{"compound": "W2SiN", "space_group": "P4/mmm", "method": "GGA-PBEsol", "V/N [Å3/atom]": 12.8}
{"compound": "TiSnPb2O6", "space_group": "Pmm2", "method": "r²SCAN", "remark": "doubtful: it includes the strain energy of another functional's geometry", "E_f [eV/atom]": -2.06}